Computed values

At the SCAN+rVV10 level, the (100) face of TaWAu intermetallic (P4/nmm, no. 129) (8.2 Å film) shows a calculated E_gap of 0.00 eV.
According to TM, the (111) surface of TaH2 (Fm-3m) (5.2 Å film) has a mean density of states in a window of roughly ±0.2 eV centred on EF of 0.536 states/eV per atom.
At the MS-B86bl level, the (112̄0) face of Hf₂ZrC₂N (P3m1, no. 156) (9.8 Å film) shows an E_vac − EF of 3.00 eV.
At the DD-r2SCANH level, an As_N center (site 6 of 6) in yttrium tantalum nitride YTa₃N₆ (P2₁/m, no. 11) (1 in 24) (remark: doubtful: the cells may differ in a second way, such as a distortion that only some of them made, so their differences needn't come from the stated change) shows a calculated largest gap near EF of 1.261 eV and a calculated energy gap between occupied and unoccupied states of 1.261 eV.
At the DFT (r2SCAN) level, the (100) face of ordered Sn₀.₅Ge₀.₂₅Si₀.₂₅ (Ama2, no. 40) (8.5 Å film, hydrogen-capped) shows an electron affinity (EA) of 3.56 eV.
According to DFT (r2SCAN), the (112̄0) face of NiCu₃ intermetallic (R3̄m, no. 166) (3.7 Å film) (remark: doubtful) has a mean density of states in a window of roughly ±0.2 eV centred on EF of 0.452 states/eV per atom and a spin polarization near the Fermi level of -47.34 %.
According to optB88-vdW, Pd₂MgAl intermetallic (P4/mmm, no. 123) has a calculated E_gap of 0.00 eV.
At the DFT (r2SCAN) level, Heusler ErAg₂In shows a mean density of states in a window of roughly ±0.2 eV centred on EF of 1.625 states/eV per atom, a spin polarization near the Fermi level of -79.09 % and a maximum local spin moment of 2.853 μ_B.
According to optPBE-vdW, an Asᵢ⁰ center in yttrium nickel arsenide Y₅Ni₂As (Fmmm, no. 69) (32-atom cell) has a mean density of states in a window of roughly ±0.4 eV centred on EF of 0.908 states/eV per atom.
According to r2SCAN+SOC, La2PTe (R-3m) has a mean density of states in a window of roughly ±0.4 eV centred on EF of 0.418 states/eV per atom.
According to BEEF-vdW, ZrTaCoNi₃ intermetallic (R3m, no. 160) has a formation energy from the elements of -0.26 eV per atom.
According to optB86b-vdW, a neutral Zr vacancy (8-fold site) in Zr3SiO8 (I-42m) (24-atom cell, from the pure elements) (remark: doubtful: it includes the strain energy of another functional's geometry) has a ΔEf of 17.57 eV.